Simulation summary

| Compound | Space group | Case | Functional | Result |
|---|---|---|---|---|
| Te4 Ti3 | - | (110) film, t ≈ 7 Å, outermost Te atoms replaced with S | HSE06 | magnetization M 0.29 μ_B/atom |
| As4 Hf4 Ir1 Rh3 | P-43m | - | PET-OMat-S+D3(BJ) (machine-learned potential) | atomic volume 18.3 Å³ per atom |
| Ga3 S4 | I4₁/amd | neutral interstitial H (Hᵢ), simulation box of 28 atoms | HSE06 | density of states within about 0.4 eV of the Fermi energy 0.191 states/eV per atom |
| Al8 Cu1 Pt1 Rh2 | C222 | Co-for-Cu substitution (Co_Cu), on 1 of 4 sublattice sites | PET-OMat-S (machine-learned potential) | substitution energy E_sub -0.65 eV |